{"compound": "Nb5MoBiSb", "space_group": "Pmm2", "method": "r²SCAN", "modulus of elasticity in shear [GPa]": 88, "Young modulus [GPa]": 228}
{"compound": "Ca2FeNbO6", "space_group": "P2_1/c, #14", "method": "r²SCAN", "modulus of elasticity in shear [GPa]": 91, "Young modulus [GPa]": 233}
{"compound": "Al5N6", "space_group": "Imm2, #44", "method": "r²SCAN", "modulus of elasticity in shear [GPa]": 44, "Young modulus [GPa]": 115}
{"compound": "Sm2CrNiSi4", "space_group": "Pmmn", "method": "r²SCAN", "modulus of elasticity in shear [GPa]": 74, "Young modulus [GPa]": 181}
{"compound": "CaCrSb", "space_group": "P-62m, #189", "method": "r²SCAN+rVV10", "modulus of elasticity in shear [GPa]": 37, "Young modulus [GPa]": 91}
{"compound": "Ni2Pd3", "space_group": "I4/mmm, #139", "method": "r²SCAN", "modulus of elasticity in shear [GPa]": 72, "Young modulus [GPa]": 193}
{"compound": "Y3ScP4", "space_group": "C2/m, #12", "method": "r²SCAN", "modulus of elasticity in shear [GPa]": 65, "Young modulus [GPa]": 157}
{"compound": "ScNbO4", "space_group": "I4_1md, #109", "method": "r²SCAN", "modulus of elasticity in shear [GPa]": 93, "Young modulus [GPa]": 243}
{"compound": "BaFe2(PO4)2", "space_group": "P1, #1", "method": "r²SCAN+U", "modulus of elasticity in shear [GPa]": 42, "Young modulus [GPa]": 105}
{"compound": "BaIn2Ge6As2", "space_group": "R-3m, #166", "method": "r²SCAN", "modulus of elasticity in shear [GPa]": 41, "Young modulus [GPa]": 99}
{"compound": "MnSnO4", "space_group": "I4_1md, #109", "method": "r²SCAN", "modulus of elasticity in shear [GPa]": 102, "Young modulus [GPa]": 264}
{"compound": "LiMg8Mn2ScV3O15", "space_group": "Cm, #8", "method": "r²SCAN+U", "modulus of elasticity in shear [GPa]": 110, "Young modulus [GPa]": 270}
{"compound": "La2RuZn4", "space_group": "P4/nmm, #129", "method": "r²SCAN", "modulus of elasticity in shear [GPa]": 39, "Young modulus [GPa]": 101}
{"compound": "Ti15CrCu8O4", "space_group": "R-3m", "method": "r²SCAN", "modulus of elasticity in shear [GPa]": 88, "Young modulus [GPa]": 223}
{"compound": "MnHfO3", "space_group": "R-3, #148", "method": "r²SCAN", "modulus of elasticity in shear [GPa]": 55, "Young modulus [GPa]": 148}
{"compound": "ScNb3Fe8", "space_group": "P-3m1, #164", "method": "r²SCAN", "modulus of elasticity in shear [GPa]": 88, "Young modulus [GPa]": 221}
{"compound": "Bi2Se3", "space_group": "C2/m, #12", "method": "r²SCAN+D4", "modulus of elasticity in shear [GPa]": 16, "Young modulus [GPa]": 41, "lab value": "Bi2Se3 (R-3m): Young's modulus = 110.2 GPa (Se-deficient, Bi-rich, c-axis-oriented film on InP(111), nanoindentation)"}
{"compound": "MgAl2SiN4", "space_group": "Pmn2_1, #31", "method": "r²SCAN+rVV10", "modulus of elasticity in shear [GPa]": 122, "Young modulus [GPa]": 305}
{"compound": "CaCeBiAuO6", "space_group": "P2/m", "method": "PBEsol", "modulus of elasticity in shear [GPa]": 33, "Young modulus [GPa]": 90}
{"compound": "TiMoAl6", "space_group": "Cmmm", "method": "r²SCAN", "modulus of elasticity in shear [GPa]": 110, "Young modulus [GPa]": 259}
{"compound": "LiAsSe2", "space_group": "Cc", "method": "r²SCAN", "modulus of elasticity in shear [GPa]": 15, "Young modulus [GPa]": 38}
{"compound": "Os2SnB", "space_group": "Pmmn, #59", "method": "r²SCAN", "modulus of elasticity in shear [GPa]": 95, "Young modulus [GPa]": 251}
{"compound": "V2CrMn4Ga", "space_group": "I4/mmm", "method": "r²SCAN", "modulus of elasticity in shear [GPa]": 82, "Young modulus [GPa]": 194}
{"compound": "willemite-II Si3N4", "space_group": "I-43d, #220", "method": "r²SCAN", "modulus of elasticity in shear [GPa]": 165, "Young modulus [GPa]": 412, "lab value": "Si3N4 (phase not stated): shear modulus = 123 GPa (isotropic average), Young's modulus = 304 GPa (ceramic, sintered)"}
{"compound": "Ba2Ta4Se3S5", "space_group": "Pm, #6", "method": "r²SCAN+rVV10", "modulus of elasticity in shear [GPa]": 38, "Young modulus [GPa]": 98}
{"compound": "V2O3", "space_group": "Ibca, #73", "method": "r²SCAN+U", "modulus of elasticity in shear [GPa]": 87, "Young modulus [GPa]": 229, "lab value": "V2O3 (α-Al2O3 type (trigonal), R-3c): shear modulus = 81.2 GPa (single crystal, 298 K, Hill average, ultrasonic pulse)"}
{"compound": "LaMn2Ge2", "space_group": "I4/mmm, #139", "method": "r²SCAN", "modulus of elasticity in shear [GPa]": 56, "Young modulus [GPa]": 137}
{"compound": "Sc3HO2S2", "space_group": "P3m1, #156", "method": "r²SCAN+rVV10", "modulus of elasticity in shear [GPa]": 83, "Young modulus [GPa]": 207}
{"compound": "NaGdCr4S8", "space_group": "Pmn2_1, #31", "method": "r²SCAN", "modulus of elasticity in shear [GPa]": 50, "Young modulus [GPa]": 126}
{"compound": "PrH3", "space_group": "Pnnm", "method": "r²SCAN", "modulus of elasticity in shear [GPa]": 44, "Young modulus [GPa]": 110}
{"compound": "InWN3", "space_group": "Cmme, #67", "method": "r²SCAN", "modulus of elasticity in shear [GPa]": 25, "Young modulus [GPa]": 71}
{"compound": "FeAg", "space_group": "P4/mmm, #123", "method": "r²SCAN", "modulus of elasticity in shear [GPa]": 48, "Young modulus [GPa]": 127}